DFT results

With r²SCAN-D4/SMD//B3LYP-D4, we obtain for the aqueous cleavage of the Ge-Si bond of GeH2(SiH3)-SiH3 (a cluster model of SiGe) by water (4 further explicit waters, in pure water, direct path with no adduct) (remark: this method missed its lab check; the change with temperature is unreliable; a structure keeps a stray imaginary mode; ωB97M-V's barriers for Ge and SiGe are far above those from measured etch rates) a log10 of the Eyring rate per bond in s⁻¹ (80 °C, in pure water) of -17.8 and a log10 of the Eyring rate per bond in s⁻¹ (160 °C, in pure water) of -13.5. Calculations on the Si-O bond-breaking step in wet etching of Al silicate by aqueous OH⁻ (cluster model SiF3-OAl(OH)2(H2O)) (3 added explicit waters, c(etchant) = 1 mol/L, along the associative path) with ωB97M-V/C-PCM//B3LYP-D4 (remark: this method missed its lab check; the change with temperature is unreliable; rough, as its top isn't a saddle; the metal has fewer neighbors than in many solids, so may react far more easily than its film; the metal may hold too few waters; forms with a further bridge, which can be much lower, were left out) yield a log10 of the Eyring rate per bond in s⁻¹ (80 °C, 1 mol/L of etchant) of 8.0. With r²SCAN-D4/SMD//B3LYP-D4, we obtain for the aqueous cleavage of the Si-O bond of Si(OH)3-OGa(OH)2(H2O) (a cluster model of a silicate of Ga) by H3PO4 (3 further explicit waters, etchant at 1 mol/L, associative path) (remark: this method missed its lab check; the metal has fewer neighbors than in many solids, so may react far more easily than its film; the metal may hold too few waters; forms with a further bridge, which can be much lower, were left out) a log10 of the Eyring rate per bond in s⁻¹ (25 °C, 1 mol/L of etchant) of 2.5. With PBE0-D3(BJ)/SMD//B3LYP-D4, we obtain for Si–N bond cleavage in the silicon nitride cluster model Si(NH2)2(OH)-NH2 by two HF molecules in aqueous solution (3 more waters included explicitly, 1 mol dm⁻³ etchant with its components already associated, proceeds associatively) (remark: this method missed its lab check; the change with temperature is unreliable; ωB97M-V's Si-N barriers are far below those from measured etch rates) a log10 of the Eyring rate per bond in s⁻¹ (80 °C, 1 mol/L of preassociated etchant) of 6.0. Calculations on the aqueous cleavage of the Si-H bond of SiH3-H by F⁻ with NH4⁺ (3 more waters included explicitly, 1 mol dm⁻³ etchant with its components already associated, proceeds associatively) with r²SCAN-D4/SMD//B3LYP-D4 (remark: this method missed its lab check; the change with temperature is unreliable) yield a log10 of the Eyring rate per bond in s⁻¹ (80 °C, 1 mol/L of preassociated etchant) of 0.7. With PBE0-D3(BJ)/SMD//B3LYP-D4, we obtain for MoO2(OH)–OMoO2OH + H2O (aqueous Mo–O cleavage, MoO3 cluster model) (etchant at 1 mol/L, no additional explicit waters, hydrolysis path) (remark: this method missed its lab check; the change with temperature is unreliable; the metal has fewer neighbors than in many solids, so may react far more easily than its film; the metal may hold too few waters; ωB97M-V's barriers on metals are below measured ones; forms with a further bridge, which can be much lower, were left out) a log10 of the Eyring rate per bond in s⁻¹ (80 °C, in pure water) of 6.9 and a log10 of the Eyring rate per bond in s⁻¹ (160 °C, in pure water) of 7.1. Calculations on the water-only wet step that hydrolyses the Si-O bond of SiF3-OSi(CH3)3 (silylated oxide or low-k film cluster model) (extra explicit H2O: 3, medium: pure water, mechanism: associative) with PBE0-D3(BJ)/SMD//B3LYP-D4 (remark: this method missed its lab check; the change with temperature is unreliable) yield a log10 of the Eyring rate per bond in s⁻¹ (80 °C, in pure water) of 4.8 and a log10 of the Eyring rate per bond in s⁻¹ (160 °C, in pure water) of 4.7. With LC-ωPBE-D3(BJ)/SMD//B3LYP-D4, we obtain for hydrolytic cleavage of the silicon–carbon bond in SiF3-CH2Si(OH)3 (a molecular model for SiC or SiCO) by H3O⁺ in aqueous acid (3 added explicit waters, c(etchant) = 1 mol/L, along the associative path) (remark: this method missed its lab check; the change with temperature is unreliable; probably too high, as the hydronium must stay beside the bond) a log10 of the Eyring rate per bond in s⁻¹ (80 °C, 1 mol/L of etchant) of -16.2 and a log10 of the Eyring rate per bond in s⁻¹ (160 °C, 1 mol/L of etchant) of -13.0.